DFT results

Within r2SCAN, sodium tellurite (#8) is found to have an electronic permittivity of 3.20, a lowest optical vibration at Γ of 107 cm⁻¹, a highest vibration at Γ, with the longitudinal shift of 728 cm⁻¹ and a mean frequency of the polar vibrations of 162 cm⁻¹.

Ge$_2$I$_2$Po (#160) was studied in r2SCAN, where its electronic permittivity equals 11.15.

CH$_2$N$_2$ (#43) was studied in r2SCAN, where its electronic permittivity equals 3.93, its lowest optical vibration at Γ equals 369 cm⁻¹, its highest vibration at Γ, with the longitudinal shift equals 3466 cm⁻¹ and its mean frequency of the polar vibrations equals 565 cm⁻¹.

KNa2B3O6 (Cc) was studied in r2SCAN, where its electronic permittivity equals 2.35, its lowest optical vibration equals 72 cm⁻¹, its highest vibration at Γ, with the longitudinal shift equals 1568 cm⁻¹ and its polar coupling factor 1/ε∞ − 1/ε0 equals 0.287.

Within r2SCAN, Ca2TiO4 (Pmc21) is found to have an electronic permittivity of 4.61, a lowest optical vibration at Γ of 104 cm⁻¹, a highest vibration at Γ, with the longitudinal shift of 821 cm⁻¹ and a mean frequency of the polar vibrations of 133 cm⁻¹.

Within HSE06, Cs$_2$F$_6$LiY (#225) is found to have an electronic permittivity of 2.24, a lowest optical vibration at Γ of 33 cm⁻¹ and a highest vibration at Γ, with the longitudinal shift of 446 cm⁻¹.

ScLiRb2F6 (P4/mmm) was studied in r2SCAN, where its electronic permittivity equals 2.22, its lowest optical vibration at Γ equals 46 cm⁻¹, its highest vibration at Γ, with the longitudinal shift equals 579 cm⁻¹ and its mean frequency of the polar vibrations equals 64 cm⁻¹.

Within HSE06, tetragonal barium peroxide (#139) is found to have an electronic permittivity of 3.21, a lowest optical vibration at Γ of 156 cm⁻¹ and a highest vibration at Γ, with the longitudinal shift of 960 cm⁻¹.

Within r2SCAN, lanthanum metaphosphate (#20) is found to have an electronic permittivity of 2.65, a lowest optical vibration at Γ of 37 cm⁻¹ and a highest vibration at Γ, with the longitudinal shift of 1353 cm⁻¹.

Within r2SCAN, CdSb$_2$Se$_4$ (#166) is found to have an electronic permittivity of 16.91.

Pd$_2$Se$_3$Tl (#166) was studied in r2SCAN, where its electronic permittivity equals 17.08.

AgNaS$_4$Sc$_2$ (#12) was studied in r2SCAN, where its electronic permittivity equals 6.66, its lowest optical vibration equals 28 cm⁻¹, its highest vibration at Γ, with the longitudinal shift equals 375 cm⁻¹ and its frequency of Ag in step with its own copies equals 48 cm⁻¹.

CsH$_3$Se$_{10}$Si$_4$ (#146) was studied in r2SCAN, where its electronic permittivity equals 3.96.

Within HSE06, KBrF2 (R-3m) is found to have an electronic permittivity of 2.06, a lowest optical vibration at Γ of 96 cm⁻¹ and a highest vibration at Γ, with the longitudinal shift of 522 cm⁻¹.

tungsten oxytribromide (#14) was studied in r2SCAN, where its electronic permittivity equals 5.43, its lowest optical vibration equals 17 cm⁻¹, its highest vibration at Γ, with the longitudinal shift equals 772 cm⁻¹, its largest principal Born charge of W equals 10.33 e and its largest principal refractive index equals 2.60.

BaCuO$_4$RbZr (#129) was studied in r2SCAN, where its electronic permittivity equals 4.25, its lowest optical vibration equals 74 cm⁻¹ and its highest vibration at Γ, with the longitudinal shift equals 790 cm⁻¹.

Within r2SCAN, O$_{13}$S$_4$Sr (#1) is found to have an electronic permittivity of 2.36.

Within r2SCAN, H$_3$NaO$_3$Zr$_2$ (#160) is found to have an electronic permittivity of 4.67.

Within r2SCAN, Cd3I4Br2 (Pmmn) is found to have an electronic permittivity of 4.51.

Within r2SCAN, α-germanium selenide is found to have an electronic permittivity of 12.69.

F$_4$Li$_2$Mg (#12) was studied in r2SCAN, where its electronic permittivity equals 1.82, its lowest optical vibration equals 53 cm⁻¹, its highest vibration at Γ, with the longitudinal shift equals 699 cm⁻¹, its total width of the hyperbolic ranges equals 295 cm⁻¹ and its lowest polar vibration equals 199 cm⁻¹.

Br$_4$Cl$_4$PbSc$_2$ (#12) was studied in r2SCAN, where its electronic permittivity equals 3.80.